Simulation summary

MACE-MPA-0 (machine-learned potential) predicts that Ba₂NbO₆Tl [Fm-3m, No. 225] has a Hill shear modulus of 52.57 GPa, a VRH Young's modulus of 137.1 GPa, an energy difference ΔE with respect to the I4/m phase of 7.18 meV/atom, a polycrystalline Poisson's ratio ν (Hill average) of 0.303, a polycrystalline longitudinal sound velocity of 5.141 km s⁻¹ and a transverse elastic wave velocity in the polycrystal of 2.731 km s⁻¹.
PET-OMat-S (machine-learned potential) predicts that D019 Ir₃W (+4.5% shear strain between [11-20] and [1-100]) has an energy relative to the unstrained structure of 18.45 meV/atom and a shear stress of 9.832 GPa.